Calculated properties

1. GeW18O38 [P3]: r2SCAN+U formation energy from the elements -1.9 eV per atom
2. Ta4MoC4 [I4/m]: r2SCAN formation energy from the elements -0.6 eV per atom
3. Cs4Cu2HgO4 [C2/m]: r2SCAN+U formation energy from the elements -1.1 eV per atom
4. Bi2Ti2O7 [P31]: r2SCANh formation energy from the elements -2.4 eV per atom
5. ScTa3S6 [R32]: HSE06 formation energy from the elements -1.5 eV per atom
6. GdTiMoO6 [Pna21]: r2SCAN+U formation energy from the elements -3.0 eV per atom
7. Ba6Sn2NBr [P21/c]: HSEsol formation energy from the elements -1.0 eV per atom
8. NdCr19O48 [R3]: r2SCAN+U formation energy from the elements -1.9 eV per atom
9. Ca3CdO [Pm-3m]: PBEsol formation energy from the elements -1.3 eV per atom
10. Ga4GeSi2As6Se3 [C2]: r2SCAN formation energy from the elements -0.3 eV per atom
11. Y2Cu12MgO16 [Fm-3]: r2SCAN+U formation energy from the elements -1.4 eV per atom
12. ordered Hg0.5Cd0.5I2 [I-4]: r2SCAN formation energy from the elements -0.5 eV per atom